Q: What does DFT-HSE06 give for the complex formed by a C vacancy and a H interstitial in diamond (carbon) (charge -2, spin 1/2, about Cs symmetry, nucleus: C with 3 C at 1.48 to 1.51 Å, with the most spin, mean of 2 alike)?
A: The smallest-magnitude principal component of the carbon-13 HFC tensor is 153 MHz, the ¹³C hyperfine principal value A2 (intermediate in magnitude) is 153 MHz, the largest-magnitude principal value of the ¹³C hyperfine tensor is 278 MHz and the core spin-polarisation contribution to the ¹³C Fermi contact term is -46.3 MHz.

Task: estimate the DFT-HSE06 result for the complex formed by an As-on-Si substitution and an O interstitial in 4H-carborundum (4H polytype, charge 0, spin 1/2, on the quasi-cubic site of Si, about C1 symmetry, nucleus: C with 4 Si at 1.89 Å, 3.51 Å from the atom with the most spin) (remark: this charge is never the stable one; probably depends on the cell's size).
Answer: smallest-magnitude principal component of the carbon-13 HFC tensor 33.3 MHz, ¹³C hyperfine principal value A2 (intermediate in magnitude) 33.4 MHz, largest-magnitude principal value of the ¹³C hyperfine tensor 33.5 MHz and core spin-polarisation contribution to the ¹³C Fermi contact term 1.00 MHz